DFT results

Compound & Space group & Case & Method & Remark & Specific surface energy [J m-2] \\
\hline
TlTaF$_6$ (thallium tantalum fluoride) & R-3m & (11-20) facet, 7.8 Å thick film & HSE & doubtful: it includes the strain energy of another functional's geometry & 0.04 \\
Ga$_2$In$_3$PSb$_4$ & Imm2 & (100) facet, 8.8 Å thick film & HSE & doubtful: it includes the strain energy of another functional's geometry & 0.41 \\
Ir-Co compound Ir$_2$Co & C2/m & (001) facet, 12.0 Å thick film & r²SCAN & - & 2.92 \\
In$_2$AlAs$_3$ (indium aluminum arsenide) & Cmc2$_1$ & (110) facet, 8.2 Å thick film & HSE & - & 0.53 \\
CdKSbCl$_6$ & P312 & (11-20) facet, 13.7 Å thick film & r2SCAN+SOC & doubtful: it includes the strain energy of another functional's geometry & 0.15 \\
Ta-Mo compound Ta$_3$Mo & I4/mmm & (100) facet, 9.2 Å thick film & DFT-LDA & doubtful: it includes the strain energy of another functional's geometry & 2.96 \\
CdSn4Te5 & I4 & (110) surface, 13.9 Å film & GGA-PBEsol & - & 0.33 \\
rock-salt ThN & Fm-3m & (001) surface, 7.7 Å film & HSE & doubtful: it includes the strain energy of another functional's geometry & 1.28 \\
Fe-Pt-Pd compound Fe$_2$Pt$_2$Pd$_5$ & C2/m & (010) facet, 3.8 Å thick film & GGA-PBEsol & - & 2.09 \\
InAl$_4$Sb$_5$ (indium aluminum antimonide) & I-4 & (100) facet, 9.8 Å thick film & HISS+SOC & doubtful: it includes the strain energy of another functional's geometry & 1.06 \\
Pb$_2$STe & R3m & (11-20) facet, 8.5 Å thick film & r2SCAN+rVV10+SOC & doubtful: it includes the strain energy of another functional's geometry & 0.38 \\
La2Rh2Pd & P4/mbm & (100) surface, 7.4 Å film & r2SCAN+SOC & doubtful: it includes the strain energy of another functional's geometry & 1.18 \\
LaAuAgGe$_2$ (lanthanum gold silver germanide) & I-4m2 & (100) facet, 4.4 Å thick film & PET-MAD-S 1.6 (machine-learned potential) & - & 1.04 \\
KSr$_2$RuO$_5$ (potassium strontium ruthenium oxide) & Immm & (010) facet, 12.2 Å thick film & GGA-PBEsol & not the ground state & 0.92 \\
AgS$_2$ (silver sulfide) & Pa-3 & (001) facet, 15.3 Å thick film & HISS+SOC & doubtful: it includes the strain energy of another functional's geometry & 0.24 \\
Ba$_3$Ge$_4$ (barium germanide) & Immm & (100) facet, 10.6 Å thick film & HISS & doubtful: it includes the strain energy of another functional's geometry & 0.39 \\
Ba-Au-Ga compound BaAuGa$_2$ & Cmcm & (001) facet, 10.8 Å thick film & r²SCAN & - & 0.75 \\
Pt-Ni compound Pt$_3$Ni$_5$ & P4/mmm & (110) facet, 9.4 Å thick film & MEAM (force field) & - & 1.96 \\
Sc-Cu-Ga compound ScCuGa$_2$ & Cmcm & (010) facet, 9.6 Å thick film & HSE & doubtful: it includes the strain energy of another functional's geometry & 1.26 \\
Cd$_2$SPo & I-42d & (110) facet, 6.7 Å thick film & optB88-vdW & doubtful: it includes the strain energy of another functional's geometry & 0.45 \\
PbRu$_2$O$_6$ (lead ruthenium oxide) & P-31m & (10-11) facet, 13.4 Å thick film & MACE-MPA-0 (machine-learned potential) & - & 0.38 \\
Pt-Cu compound PtCu$_5$ & P2/m & (001) facet, 18.7 Å thick film & MEAM (force field) & - & 1.09 \\
La$_4$Te$_3$S & R-3m & (11-20) facet, 6.5 Å thick film & GGA-PBEsol & - & 0.83 \\
NiS$_2$ (nickel sulfide) & Pnnm & (100) facet, 13.6 Å thick film & GGA-PBEsol & - & 0.70 \\
Mn5Ir & P-62m & (10-10) surface, 15.1 Å film & HISS & doubtful: it includes the strain energy of another functional's geometry & 2.06 \\
SrMnTeO6 & P312 & (11-20) surface, 5.1 Å film & r2SCAN+rVV10 & doubtful: it includes the strain energy of another functional's geometry & 1.35 \\
clinopyroxene CaZnGe2O6 & C2/c & (001) surface, 5.2 Å film & PET-OMat-S (machine-learned potential) & - & 0.75 \\
BaAg$_4$Sb$_2$ (barium silver antimonide) & P4$_2$/mnm & (001) facet, 11.2 Å thick film & vdW-DF2 & doubtful: it includes the strain energy of another functional's geometry & 0.55 \\
ReO$_3$ (rhenium oxide) & P6/mmm & (10-10) facet, 12.3 Å thick film & MACE-MPA-0 (machine-learned potential) & - & 1.19 \\
CoPSe & P2$_1$/c & (100) facet, 16.6 Å thick film & r²SCAN & - & 0.61 \\
La-Pt compound La$_5$Pt$_2$ & C2/c & (001) facet, 7.2 Å thick film & GGA-PBEsol & - & 0.95 \\
ThP$_2$S$_6$ & P4$_2$/m & (100) facet, 13.9 Å thick film & r²SCAN & - & 0.30 \\